Mg adatom on clean wz-ZnO(10$\bar{1}$0), single-adatom limit by transition-state theory on HSE06//r2SCAN+rVV10 with r2SCAN+rVV10's prefactor (remark: the same calculation in r2SCAN+rVV10 missed its lab check on barriers; the adatom is metastable, as it's lower once it enters or rearranges the surface) => hop frequency per pathway in the second easiest direction at 25 °C 3.3e-06 s⁻¹, hop frequency per pathway in the second easiest direction at 100 °C 0.024 s⁻¹, hop frequency per pathway in the second easiest direction at 250 °C 610 s⁻¹, hop frequency per pathway in the second easiest direction at 400 °C 170000 s⁻¹
Bi_1 on W(211) by transition-state theory on RPBE with PBEsol's prefactor (remark: the same calculation in r2SCAN+rVV10 missed its lab check on barriers) => hop frequency per pathway in the second easiest direction at 25 °C 1.9e-07 s⁻¹, hop frequency per pathway in the second easiest direction at 100 °C 0.0011 s⁻¹, hop frequency per pathway in the second easiest direction at 250 °C 23 s⁻¹, hop frequency per pathway in the second easiest direction at 400 °C 5500 s⁻¹